Calculated properties

C49 titanium disilicide; r2SCAN meta-GGA; work of adhesion to Al(111) by r2SCAN 1.92 J/m²; energy of the interface with Al(111) by r2SCAN 0.66 J/m²; wetting ratio with Al(111) by r2SCAN 1.02